{"formula": "rock salt MgO", "case": "B substitutional on Mg next to a Na substitutional on Mg, charge 0, atom: B with 3 O at 1.40 to 1.43 Å, 2 Mg at 2.43 to 2.44 Å and 1 Na at 2.44 Å, part of the defect", "xc": "HSE06 ΔSCF on r2SCAN geometries", "remark": "such values missed their lab check, which had only other elements", "core-level B 1s binding-energy shift (relative to B on Mg's site at charge +1) [eV]": -0.66}